Calculated properties

We ran DFT (r2SCAN) on Sn11Ga (space group Cm) (remark: doubtful: it includes the strain energy of another functional's geometry) and found that its ΔE_f is 0.14 eV per atom.

When SnZrSe4 (space group P-3m1) (+2% (0001) biaxial strain, out-of-plane dimension fixed) is calculated with PBE+D3(BJ), the strain energy per atom is 7.636 meV atom⁻¹ and the mean biaxial stress (tension positive) is 2.527 GPa.

When Al4Se3S (space group P3m1) (+0.5% uniaxial strain along [11-20]) is calculated with PET-OMAD-S+D3(BJ) (machine-learned potential), the cell volume per atom is 22.7 A^3/atom.

We ran MACE-MPA-0 (machine-learned potential) on PtZnAl (space group F-43m) (remark: without LO-TO splitting) and found that its highest optical phonon frequency at Γ is 234 cm-1.